{"formula": "C₁₈H₁₀Te₄", "sg": "P1̄, triclinic", "xc": "SevenNet-0+D3(BJ) (machine-learned potential)", "average volume per atom [Å³ per atom]": 13.5}
{"formula": "RhCo3Ag3Cu", "sg": "P-4m2", "case": "-1.5% biaxial strain in the (110) plane", "xc": "SevenNet-l3i5 (machine-learned potential)", "average volume per atom [Å³ per atom]": 14.0}
{"formula": "Ag₅Sn", "sg": "R32, rhombohedral", "xc": "PET-OMat-S (machine-learned potential)", "average volume per atom [Å³ per atom]": 18.8}
{"formula": "Pt₄Cu₂InGa", "sg": "P4/mmm, tetragonal", "xc": "BEEF-vdW", "average volume per atom [Å³ per atom]": 15.4}